Calculated properties

zinc-blende CdTe in F-43m, P on Te's site next to a vacancy of Te, charge +1, Cs symmetry, atom: the defect's P, with 4 Cd as neighbours by DFT-r2SCAN => single-atom (Einstein) wavenumber (stiffest axis, with all other atoms held) 314 cm-1, single-atom (Einstein) wavenumber (middle axis, with all other atoms held) 295 cm-1, single-atom (Einstein) wavenumber (softest axis, with all other atoms held) 258 cm-1
wurtzite beryllium oxide in P63mc, lithium at the beryllium position paired with hydrogen in an interstitial position, charge 0, Cs symmetry, atom: the defect's H, with 1 O and 1 Li as neighbours by DFT-r2SCAN => single-atom (Einstein) wavenumber (stiffest axis, with all other atoms held) 3654 cm-1, single-atom (Einstein) wavenumber (middle axis, with all other atoms held) 769 cm-1, single-atom (Einstein) wavenumber (softest axis, with all other atoms held) 667 cm-1
baddeleyite (zirconia), silicon at the zirconium position paired with silicon at the zirconium position, charge +1, C1 symmetry, atom: the defect's Si with the shorter distance to its nearest O, with 4 O as neighbours by DFT-r2SCAN => single-atom (Einstein) wavenumber (stiffest axis, with all other atoms held) 677 cm-1, single-atom (Einstein) wavenumber (middle axis, with all other atoms held) 629 cm-1, single-atom (Einstein) wavenumber (softest axis, with all other atoms held) 537 cm-1
theta-alumina in C2/m, gallium at the aluminum position paired with silicon at the aluminum position, charge +1, C1 symmetry, atom: the defect's Si, with 4 O as neighbours by HSE06 at r2SCAN's lattice => single-atom (Einstein) wavenumber (stiffest axis, with all other atoms held) 688 cm-1
zincblende gallium arsenide in F-43m, gallium-on-arsenic antisite paired with sulfur at the arsenic position, charge 0, Cs symmetry, atom: the defect's S, with 4 Ga as neighbours by PBEsol at r2SCAN's lattice => single-atom (Einstein) wavenumber (stiffest axis, with all other atoms held, 64-site cell, one k-point) 245 cm-1
cubic yttrium oxide in Ia-3, hafnium at the yttrium position paired with nitrogen at the oxygen position, charge -1, C1 symmetry, atom: the defect's N, with 1 Hf, 3 Y and 1 O as neighbours by DFT-r2SCAN => single-atom (Einstein) wavenumber (stiffest axis, with all other atoms held) 668 cm-1, single-atom (Einstein) wavenumber (middle axis, with all other atoms held) 448 cm-1, single-atom (Einstein) wavenumber (softest axis, with all other atoms held) 440 cm-1
wurtzite aluminum nitride, oxygen at the nitrogen position paired with oxygen at the nitrogen position, charge 0, C1 symmetry, atom: the defect's O with the shorter distance to its nearest Al, with 3 Al as neighbours by PBEsol at r2SCAN's lattice => single-atom (Einstein) wavenumber (stiffest axis, with all other atoms held) 609 cm-1
2H-molybdenum disulfide in P63/mmc, nitrogen at the sulfur position paired with rhenium at the molybdenum position, 2H polytype, at the measured lattice, charge 0, Cs symmetry, atom: the defect's N, with 1 Re and 2 Mo as neighbours by DFT-r2SCAN => single-atom (Einstein) wavenumber (stiffest axis, with all other atoms held) 565 cm-1, single-atom (Einstein) wavenumber (middle axis, with all other atoms held) 543 cm-1, single-atom (Einstein) wavenumber (softest axis, with all other atoms held) 530 cm-1
monoclinic hafnium oxide, carbon at the oxygen position paired with lanthanum at the hafnium position, charge +3, at a 3-fold site of O, C1 symmetry, atom: the defect's C, with 2 O and 2 Hf as neighbours by DFT-r2SCAN => single-atom (Einstein) wavenumber (stiffest axis, with all other atoms held) 1085 cm-1, single-atom (Einstein) wavenumber (middle axis, with all other atoms held) 999 cm-1, single-atom (Einstein) wavenumber (softest axis, with all other atoms held) 518 cm-1
low quartz (silica), sulfur at the oxygen position paired with fluorine in an interstitial position, charge +1, C1 symmetry, atom: the defect's S, with 1 F and 2 Si as neighbours by DFT-r2SCAN => single-atom (Einstein) wavenumber (stiffest axis, with all other atoms held) 482 cm-1, single-atom (Einstein) wavenumber (middle axis, with all other atoms held) 401 cm-1, single-atom (Einstein) wavenumber (softest axis, with all other atoms held) 299 cm-1
tungstenite (tungsten disulfide) in P63/mmc, sulfur monovacancy paired with hydrogen in an interstitial position, 2H polytype, at the measured lattice, charge -1, C3v symmetry, atom: the defect's H, with 3 W and 1 S as neighbours by DFT-r2SCAN (remark: the ground state's spin is unsure) => single-atom (Einstein) wavenumber (stiffest axis, with all other atoms held) 1185 cm-1, single-atom (Einstein) wavenumber (middle axis, with all other atoms held) 494 cm-1, single-atom (Einstein) wavenumber (softest axis, with all other atoms held) 488 cm-1
bixbyite indium oxide in Ia-3, germanium at the indium position paired with silicon at the indium position, charge +2, C1 symmetry, atom: the defect's Si, with 4 O as neighbours by DFT-r2SCAN => single-atom (Einstein) wavenumber (stiffest axis, with all other atoms held) 580 cm-1, single-atom (Einstein) wavenumber (middle axis, with all other atoms held) 562 cm-1, single-atom (Einstein) wavenumber (softest axis, with all other atoms held) 536 cm-1
rutile GeO2 in P42/mnm, Al on Ge's site next to interstitial H, charge 0, C1 symmetry, atom: the defect's H, with 1 O as neighbours by DFT-r2SCAN => single-atom (Einstein) wavenumber (stiffest axis, with all other atoms held) 3293 cm-1, single-atom (Einstein) wavenumber (middle axis, with all other atoms held) 1245 cm-1, single-atom (Einstein) wavenumber (softest axis, with all other atoms held) 825 cm-1
wurtzite gallium nitride in P63mc, phosphorus at the nitrogen position paired with interstitial gallium, charge +1, C1 symmetry, atom: the defect's P, with 5 Ga as neighbours by DFT-r2SCAN => single-atom (Einstein) wavenumber (stiffest axis, with all other atoms held) 462 cm-1, single-atom (Einstein) wavenumber (middle axis, with all other atoms held) 390 cm-1, single-atom (Einstein) wavenumber (softest axis, with all other atoms held) 374 cm-1
C (carbon) in Fd-3m, substitutional fluorine dopant, charge -2, C1 symmetry, atom: the defect's F, with 1 C as neighbours by HSE06 at r2SCAN's lattice => single-atom (Einstein) wavenumber (stiffest axis, with all other atoms held) 930 cm-1
β-Ga2O3 in C2/m, Si on Ga's site next to interstitial O, charge +1, at a 4-fold site of Ga and a 3-fold site of O, Cs symmetry, atom: the defect's O, with 1 O and 1 Si as neighbours by DFT-r2SCAN => single-atom (Einstein) wavenumber (stiffest axis, with all other atoms held) 789 cm-1, single-atom (Einstein) wavenumber (middle axis, with all other atoms held) 680 cm-1, single-atom (Einstein) wavenumber (softest axis, with all other atoms held) 253 cm-1
4H-silicon carbide, phosphorus at the carbon position paired with titanium at the silicon position, 4H polytype, charge 0, Cs but nearly C3v symmetry, atom: the defect's P, with 3 Si and 1 Ti as neighbours by HSE06 at r2SCAN's lattice => single-atom (Einstein) wavenumber (stiffest axis, with all other atoms held) 460 cm-1
c-boron nitride, carbon at the boron position paired with oxygen at the nitrogen position, charge +1, C3v symmetry, atom: the defect's O, with 3 B as neighbours by DFT-r2SCAN => single-atom (Einstein) wavenumber (stiffest axis, with all other atoms held) 704 cm-1, single-atom (Einstein) wavenumber (middle axis, with all other atoms held) 698 cm-1, single-atom (Einstein) wavenumber (softest axis, with all other atoms held) 629 cm-1
hafnon (hafnium silicate), silicon-on-hafnium antisite paired with yttrium at the hafnium position, charge -2, C1 symmetry, atom: the defect's Si, with 3 O as neighbours by DFT-r2SCAN => single-atom (Einstein) wavenumber (stiffest axis, with all other atoms held) 493 cm-1, single-atom (Einstein) wavenumber (middle axis, with all other atoms held) 426 cm-1, single-atom (Einstein) wavenumber (softest axis, with all other atoms held) 382 cm-1
wurtzite zinc oxide, sodium at the zinc position, charge -1, C3v symmetry, atom: the defect's Na, with 4 O as neighbours by HSE06 at r2SCAN's lattice => single-atom (Einstein) wavenumber (stiffest axis, with all other atoms held) 290 cm-1
diamond-cubic germanium in Fd-3m, substitutional sulfur dopant paired with fluorine in an interstitial position, at the measured lattice, charge +1, C3v symmetry, atom: the defect's S, with 4 Ge as neighbours by DFT-r2SCAN (remark: the cell may be too small) => single-atom (Einstein) wavenumber (stiffest axis, with all other atoms held) 238 cm-1, single-atom (Einstein) wavenumber (middle axis, with all other atoms held) 237 cm-1, single-atom (Einstein) wavenumber (softest axis, with all other atoms held) 199 cm-1
sinoite (disilicon dinitride oxide), fluorine at the oxygen position paired with a silicon monovacancy, charge -1, C1 symmetry, atom: the defect's F, with 1 Si as neighbours by HSE06 at r2SCAN's lattice => single-atom (Einstein) wavenumber (stiffest axis, with all other atoms held) 727 cm-1
zincblende Si0.5Ge0.5, boron at the germanium position paired with a silicon monovacancy, an ordered alloy, charge -1, C3v symmetry, atom: the defect's B, with 3 Si as neighbours by DFT-r2SCAN (remark: the ground state's spin is unsure; a nearby empty level may soften the modes too much; another spin is lower in r2SCAN) => single-atom (Einstein) wavenumber (stiffest axis, with all other atoms held) 621 cm-1, single-atom (Einstein) wavenumber (middle axis, with all other atoms held) 617 cm-1, single-atom (Einstein) wavenumber (softest axis, with all other atoms held) 343 cm-1
ordered Hf0.5Zr0.5O2 in Pc, nitrogen at the oxygen position paired with titanium at the hafnium position, polar orthorhombic phase, Hf and Zr in alternate (001) planes, charge +1, at a 3-fold site of O, C1 symmetry, atom: the defect's N, with 1 O, 1 Ti, 1 Hf and 1 Zr as neighbours by DFT-r2SCAN => single-atom (Einstein) wavenumber (stiffest axis, with all other atoms held) 675 cm-1, single-atom (Einstein) wavenumber (middle axis, with all other atoms held) 535 cm-1, single-atom (Einstein) wavenumber (softest axis, with all other atoms held) 413 cm-1
cubic boron arsenide, silicon at the boron position paired with hydrogen in an interstitial position, charge 0, C3v symmetry, atom: the defect's H, with 1 Si as neighbours by DFT-r2SCAN => single-atom (Einstein) wavenumber (stiffest axis, with all other atoms held) 1891 cm-1, single-atom (Einstein) wavenumber (middle axis, with all other atoms held) 1092 cm-1, single-atom (Einstein) wavenumber (softest axis, with all other atoms held) 1091 cm-1
diamond cubic Si in Fd-3m, S on Si's site next to interstitial Ni, charge 0, Cs symmetry, atom: the defect's S, with 1 Ni and 3 Si as neighbours by HSE06 at r2SCAN's lattice => single-atom (Einstein) wavenumber (stiffest axis, with all other atoms held, 64-site cell, one k-point) 361 cm-1
A-lanthanum oxide, silicon at the lanthanum position, charge -1, Cs symmetry, atom: the defect's Si, with 3 O as neighbours by DFT-r2SCAN (remark: the structure may be metastable in r2SCAN) => single-atom (Einstein) wavenumber (stiffest axis, with all other atoms held) 478 cm-1, single-atom (Einstein) wavenumber (middle axis, with all other atoms held) 461 cm-1, single-atom (Einstein) wavenumber (softest axis, with all other atoms held) 359 cm-1
B1 magnesium oxide, aluminum at the magnesium position paired with hydrogen in an interstitial position, charge 0, Cs symmetry, atom: the defect's H, with 4 Mg and 4 O as neighbours by DFT-r2SCAN => single-atom (Einstein) wavenumber (stiffest axis, with all other atoms held) 1830 cm-1, single-atom (Einstein) wavenumber (middle axis, with all other atoms held) 1712 cm-1, single-atom (Einstein) wavenumber (softest axis, with all other atoms held) 1464 cm-1